Calculated properties

Calculations on InGa₃AlSb₅ (space group R3m) with HISS+SOC yield a calculated band gap of 0.46 eV.
Calculations on Cu₂HgBrCl₂I (space group P1) with B1WC yield a calculated band gap of 1.64 eV.
With HISS, we obtain for V₂Mo (space group Fmmm) a calculated band gap of 0.00 eV.
With rev-vdW-DF2, we obtain for Ga₄NP₂Sb (space group Pmm2) a calculated band gap of 0.00 eV.
With HISS, we obtain for HfGaGe (space group Imma) a calculated band gap of 0.00 eV.
With r2SCAN-L, we obtain for Sc2N (space group I41/amd) a calculated band gap of 0.00 eV.
Calculations on NaIrS₂ (space group P6₃/mmc) with DD-r2SCANH yield a calculated band gap of 1.82 eV.
As measured, unstrained ZnS (2H, P63mc) has a band gap of 3.91 eV (2 K, gap at Gamma). With DFT (PBEsol), we obtain for hexagonal zinc(II) sulfide (+2% equibiaxial strain in (101̄0)) a calculated band gap of 1.92 eV.
With HSE12, we obtain for Pb₂AlNbO₆ (space group Pmm2) a calculated band gap of 3.26 eV.
With DFT (PBEsol), we obtain for AgSn₂Bi₃ (space group Cc) a calculated band gap of 0.00 eV.
With OFR2, we obtain for MoNi₂ (space group Fd3̄m) (in the unit cell of NbNi₂) a calculated band gap of 0.00 eV.
Calculations on Al₂S₂Te (space group I4₁md) (in the unit cell of Ga₂S₂Te) with r2SCAN0 yield a calculated band gap of 4.53 eV.
With r2SCAN meta-GGA, we obtain for CsScHgBr₆ (space group P312) (under 1 GPa) a calculated band gap of 2.42 eV.
With HSE12+SOC, we obtain for TiMoNi (space group Fmmm) a calculated band gap of 0.00 eV.
Calculations on MgCd₂WO₆ (space group R3) (shear strain of +4.5% between the [0001] and [112̄0] directions) with HSE06 hybrid DFT yield a calculated band gap of 3.99 eV.
Calculations on SrTeF₆ (space group Fm3̄m) (in the unit cell of CaTeF₆) with WC yield a calculated band gap of 4.43 eV.